Computed values

We ran DFT-r2SCAN on hexagonal Pt2HfAl intermetallic (P63/mmc) and found that its ΔEf is -1.2 eV/atom.
We ran r2SCAN+U on Na2Co(AsO4)(CO3) (P21/m) and found that its ΔEf is -1.7 eV/atom.